{"formula": "GaLaTe₂", "sg": "Cmcm, No. 63", "case": "temperature: 300", "xc": "Boltzmann equation in r²SCAN+rVV10", "remark": "without scattering by electrons; metallic, and in good metals electrons carry most of the heat; the lattice part leaves out scattering by electrons, so may be too high", "r²SCAN+rVV10 κ_l,avg at T = 300 K [W m-1 K-1]": 4.07, "worst-direction phonon thermal conductivity k_ph at 300 K (Boltzmann transport, r2SCAN) [W m-1 K-1]": 1.99, "ratio of maximum to minimum directional lattice thermal conductivity at 300 K from the Boltzmann transport equation with the r2SCAN functional": 3.06}